DFT results

Compound; Space group; Case; Theory; Remark; A_iso(¹⁷⁷Hf) [MHz]; ¹⁷⁷Hf anisotropic hyperfine parameter b (A∥ = a + 2b) [MHz]
baddeleyite-type HfO2; -; yttrium-yttrium pair (YHf–YHf), charge -1, spin 1/2, about C1 symmetry, nucleus: Hf with 7 O at 2.05 to 2.21 Å, 2.09 Å from the atom with the most spin; DD-PBE0 on HSE06 geometries; "a lower, rearranged state exists; the isotropic part lacks core polarization"; -21.4; -0.77
wurtzite AlN; -; hafnium-yttrium pair (HfAl–YAl), charge -1, spin 1, about Cs symmetry, nucleus: Hf with 5 N at 2.08 to 2.85 Å, part of the defect and with the most spin; r2SCAN on HSE06 geometries; "hardly checked against measurements for such a metal; the orbital term is left out, and may be large; the isotropic part lacks core polarization"; 70.5; -7.49
zircon-type HfSiO4; -; boron-fluorine pair (BSi–FO), charge +1, spin 1/2, about Cs symmetry, nucleus: Hf with 8 O at 2.04 to 2.38 Å, 2.38 Å from the atom with the most spin; HSE; the isotropic part lacks core polarization; -8.02; -0.53
alpha-Al2O3; -; hafnium-hydrogen pair (Hf(Al)–H(i)), charge +1, spin 1/2, about C1 symmetry, nucleus: Hf with 1 H at 1.92 Å and 6 O at 1.99 to 2.11 Å, part of the defect, 1.92 Å from the atom with the most spin; PBEsol on HSE06 geometries; "this charge is never the stable one; the isotropic part lacks core polarization"; 44.9; 15.6
ordered Hf0.5Zr0.5O2; Pc, No. 7; fluorine-yttrium pair (FO–YZr), polar orthorhombic phase, Hf and Zr in alternate (001) planes, charge +1, spin 1/2, on the O site with 1 Hf and 2 Zr at a mean 2.11 Å, about C1 symmetry, nucleus: Hf with 7 O at 2.09 to 2.24 Å, 2.12 Å from the atom with the most spin; DD-PBE0 on HSE06 geometries; "a lower, rearranged state exists; the isotropic part lacks core polarization"; -17.8; -0.58
monoclinic ZrO2; P21/c; Hf on Zr's site next to interstitial O, charge +1, spin 1/2, about C1 symmetry, nucleus: Hf with 8 O at 2.04 to 2.81 Å, part of the defect, 2.81 Å from the atom with the most spin; HSE; "this charge is never the stable one; the isotropic part lacks core polarization"; 5.07; 1.99
α-quartz SiO2; -; hafnium-hafnium pair (HfSi–HfSi), charge +1, spin 1/2, about C1 symmetry, nucleus: Hf with 4 O at 1.90 to 2.08 Å, part of the defect, 2.08 Å from the atom with the most spin; r2SCAN on HSE06 geometries; the isotropic part lacks core polarization; -25.2; 4.17